{"formula": "Ta2Mo", "sg": "I4/mmm, No. 139", "xc": "RPBE", "remark": "+1.00 eV on another face", "RPBE adsorption energy difference E_ads(H) − E_ads(N) [eV]": 1.575}
{"formula": "Ta5W3", "sg": "P4/mmm, No. 123", "xc": "RPBE", "remark": "+1.08 eV on another face", "RPBE adsorption energy difference E_ads(H) − E_ads(N) [eV]": 1.716}
{"formula": "Ti6GaC4", "sg": "Cmcm, No. 63", "xc": "RPBE", "remark": "+0.84 eV on another face", "RPBE adsorption energy difference E_ads(H) − E_ads(N) [eV]": 1.114}